non-crystalline InGaZnO4 formed by cooling at 3 kelvin per picosecond, O atom (neighbours Zn at 1.98 Å (which has 4 O), In at 2.03 Å (4 O), In at 2.13 Å (6 O); 2.42 Å from the defect) at an O vacancy (charge +2; the missing O was bonded to 1 In, 1 Ga and 2 Zn; nearest metals Zn at 2.1 Å, Zn at 2.3 Å, In at 2.5 Å, Zn at 3.0 Å and Ga at 3.1 Å) | r²SCAN with a full core hole (remark: such values missed their lab check; a learned potential made the glass; includes a lasting rearrangement of the glass) | oxygen K-edge absorption threshold shift ΔE relative to the same atom in the absence of the defect -0.68 eV | O K-edge absorption centroid shift relative to the same atom without the defect -0.41 eV